r2SCAN predicts that NbPtSi (space group Pnma) has an interband contribution to ε_2 at 3 eV of 16 and an interband contribution to ε_2 at 5 eV of 11.
r2SCAN predicts that AuSn2 (space group R-3m) has an interband contribution to ε_2 at 3 eV of 12 and an interband contribution to ε_2 at 5 eV of 4.2.
r2SCAN predicts that Hf2AuC (space group Cmcm) has an interband contribution to ε_2 at 3 eV of 12 and an interband contribution to ε_2 at 5 eV of 8.7.
r2SCAN predicts that Ti4N (space group Pm-3m) has an interband contribution to ε_2 at 3 eV of 17 and an interband contribution to ε_2 at 5 eV of 5.8.